First-principles data

r²SCAN+rVV10 with HSE06 band edges gives a cubic TiC(100) contact on cubic BaTe(100) (remark: this method failed a lab check: a barrier's change between two metals on one substrate) a ΦBn of 1.39 eV and a ΦBp of 0.65 eV.

r²SCAN with hybrid band edges predicts that amorphous La0.7Hf0.3O1.41N0.16/4H-SiC (remark: a learned potential made the glass; this method failed a lab check: barrier for electrons) has a conduction band offset (CBO, La0.7Hf0.3O1.41N0.16 minus 4H-SiC) of 0.604 eV.

DFT (r2SCAN) gives crystalline Mo3HfN4 deposited on amorphous ZrO2 (remark: a learned potential made the glass; this method failed its lab check) an effective workfunction Φ_eff of 3.593 eV.

r²SCAN+rVV10 with HSE06 band edges gives ML ZrS3 in contact with Mo(100) (remark: the sheet didn't stay whole; this method failed a lab check: a barrier's change between two contacts, against spectra) a ΦBn of 0.115 eV and a ΦBp of 1.908 eV.

HSE06 + spin-orbit coupling predicts that the junction between AlSb0.375As0.625 and CdSe0.875S0.125 grown on GaAs0.3125Sb0.6875(110) (remark: this method failed a lab check: barrier for electrons) has a conduction band offset of CdSe0.875S0.125 with respect to AlSb0.375As0.625 of -1.033 eV.

r²SCAN+rVV10 predicts that the tetragonal CdSnP2(110)/tetragonal AlGaAs2(100) [zincblende (110)] heterojunction (remark: not checked against measurements) has a valence band offset of CdSnP2 with respect to AlGaAs2 of -0.07 eV and a conduction band offset of CdSnP2 with respect to AlGaAs2 of -0.61 eV.

r²SCAN+rVV10 gives rhombohedral Y2C(0001) deposited on rhombohedral BaB2O4(11-20) (remark: this method failed a lab check: work of separation) an interface separation energy of 0.73 J/m2.

r²SCAN+rVV10 with HSE06 band edges predicts that Ni(111) on BeO(11−20) (wurtzite structure) has a ΦBn of 5.15 eV.

r²SCAN+rVV10 predicts that Zn(0001) bonded to Ti-terminated Ti3SiC2(0001) has a work of interfacial separation per unit area of 3.53 J/m2, a contact angle θ of 0 ° and an interlayer distance at the interface of 2.25 Å.

r²SCAN+rVV10 predicts that cubic ZnTe(110) deposited on cubic Li3NbO4(110) has an interface separation energy of 0.43 J/m2, a shortest nearest-neighbour distance across the interface of 2.04 Å and an interface dipole Δ of 1.08 eV.

DFT (r2SCAN) gives crystalline MoC deposited on amorphous ZrO2 (remark: a learned potential made the glass; this method failed its lab check) an effective workfunction Φ_eff of 4.038 eV.

r²SCAN+rVV10 with HSE06 band edges predicts that a hexagonal Zr5Ge3(10-10) contact on cubic SrTe(100) (remark: this method failed a lab check: a barrier's change between two metals on one substrate) has a ΦBn of 0.23 eV and a ΦBp of 1.96 eV.